DFT results

| Crystal | Symmetry | Functional | Result |
|---|---|---|---|
| BiMgMnO6 | P-1 | r2SCAN | average QTAIM atomic volume of Bi 12.9 Å³; average QTAIM atomic volume of Mg 4.9 Å³; average QTAIM atomic volume of Mn 6.5 Å³; average QTAIM atomic volume of O 12.8 Å³ |
| CsO2Sc | I-42d | r2SCAN | average QTAIM atomic volume of Cs 33.9 Å³; average QTAIM atomic volume of Sc 10.0 Å³; average QTAIM atomic volume of O 19.5 Å³ |
| CaLaAg2 | Fm-3m | r2SCAN | average QTAIM atomic volume of Ca 15.2 Å³; average QTAIM atomic volume of La 25.0 Å³; average QTAIM atomic volume of Ag 32.6 Å³ |
| CdO4Rb2Sn | I-4 | r2SCAN | average QTAIM atomic volume of Rb 25.4 Å³; average QTAIM atomic volume of Cd 18.3 Å³; average QTAIM atomic volume of Sn 14.1 Å³; average QTAIM atomic volume of O 17.9 Å³ |
| CrTa2O5N | Pc | r²SCAN+U | average QTAIM atomic volume of Cr 7.9 Å³; average QTAIM atomic volume of Ta 9.2 Å³; average QTAIM atomic volume of O 12.4 Å³; average QTAIM atomic volume of N 13.1 Å³ |
| beta-CrPO4 | Cmcm | r²SCAN+U | average QTAIM atomic volume of Cr 7.8 Å³; average QTAIM atomic volume of P 2.8 Å³; average QTAIM atomic volume of O 12.9 Å³ |
| LaIr2P2 | P4/nmm | r2SCAN | average QTAIM atomic volume of La 18.9 Å³; average QTAIM atomic volume of Ir 18.7 Å³; average QTAIM atomic volume of P 14.4 Å³ |
| C10H7CuN7O | P-1 | r²SCAN+rVV10 | average QTAIM atomic volume of Cu 9.8 Å³; average QTAIM atomic volume of C 8.8 Å³; average QTAIM atomic volume of O 12.8 Å³; average QTAIM atomic volume of N 17.9 Å³; average QTAIM atomic volume of H 5.3 Å³ |
| Ba2GeN | Pnma | r²SCAN+rVV10 | average QTAIM atomic volume of Ba 28.4 Å³; average QTAIM atomic volume of Ge 36.6 Å³; average QTAIM atomic volume of N 16.6 Å³ |
| AlCoSc | P-62m | r2SCAN | average QTAIM atomic volume of Sc 11.0 Å³; average QTAIM atomic volume of Co 24.4 Å³; average QTAIM atomic volume of Al 11.5 Å³ |
| HfZrSbP | P63mc | r2SCAN | average QTAIM atomic volume of Hf 14.4 Å³; average QTAIM atomic volume of Zr 14.7 Å³; average QTAIM atomic volume of Sb 31.0 Å³; average QTAIM atomic volume of P 23.6 Å³ |
| trithorium tetraphosphide | I-43d | r2SCAN | average QTAIM atomic volume of Th 21.2 Å³; average QTAIM atomic volume of P 24.9 Å³ |